Crystal  Space group  Case  Functional  Remark  Result
K<sub>3</sub>OBr  #127  (100) facet, slab thickness = 10.9 Å  r²SCAN  -  theoretical E<sub>g</sub> (direct) 0.923 eV
AgInP2Se6  P-31c  -  HISS  -  theoretical E<sub>g</sub> (direct) 2.072 eV; hole effective mass (harmonic mean over directions) 0.812 m₀
L10 iron platinum  #123  Zn substituting for Fe, doped with 6.25% zinc  LDA  -  density of electronic states g(E) within roughly 0.4 eV on either side of the Fermi level 0.912 states/eV per atom; degree of spin polarisation around E<sub>F</sub> -35.35 %; total magnetic moment per cell 48.45 μB; largest on-site spin moment 2.874 μB
Nb<sub>4</sub>InTe<sub>4</sub>Se<sub>4</sub>  #216  (001) facet, slab thickness = 16.5 Å  r²SCAN+D3(BJ)-ATM  doubtful: it includes the strain energy of another functional's geometry  surface formation energy 0.31 J/m2
Hf<sub>3</sub>FeCo<sub>2</sub>  #164  neutral Fe vacancy, pure-element reservoirs, 36-atom supercell  r²SCAN  -  formation energy 1.35 eV
WPt<sub>4</sub>Cu<sub>3</sub>  #12  neutral Pt vacancy, supercell size: 32 atoms  HSE06  -  density of electronic states g(E) within roughly 0.4 eV on either side of the Fermi level 0.371 states/eV per atom
Bi<sub>2</sub>Ge<sub>2</sub>O<sub>7</sub>  #12  (110) facet, slab thickness = 5.7 Å  HSE06  -  theoretical E<sub>g</sub> (direct) 4.111 eV
In4SeS3  -  sheet  PBEsol  -  m<sub>e</sub>* 0.22 m₀